With r2SCAN, we obtain for Al_Ga–V_Ga in GaInO4Zn [P2/m, #10] (host with row-type Ga–Zn order, defect in charge state q = -3) (remark: such values missed their lab check) a defect-induced change in the 1s binding energy of one oxygen atom 3.1 Å from the center of the defect (initial-state model, relative to the perfect crystal) of -1.48 eV, a defect-induced change in the 1s binding energy of one oxygen atom 3.4 Å from the center of the defect (initial-state model, relative to the perfect crystal) of -1.02 eV and a defect-induced change in the 1s binding energy of one oxygen atom 3.7 Å from the center of the defect (initial-state model, relative to the perfect crystal) of -2.05 eV.